First-principles data

| Crystal | System | Functional | Remark | Result |
|---|---|---|---|---|
| HCOO adsorbed on Ru(0001) | in-plane cell area 1.02 nm² | r2SCAN+rVV10//rev-vdW-DF2 | - | E_f/adsorbate (mean) at 9.8 per nm², gas references H2O, CH4 and H2 1.27 eV |
| Ir(111), with a quarter layer of O in fcc hollows (2×2) | etch step *Ir + *OH + HF(g) → *Ir-F + H2O(g) (HF turning OH into H2O; once the site has reacted with 1 HF), surface area of 1.02 nm² per cell | r2SCAN+rVV10 | not checked against measurements; no saddle was found | activation energy from the initial state 0.00 eV; overall energy barrier, desorption included (largest energy rise from any state to any later state) 1.46 eV |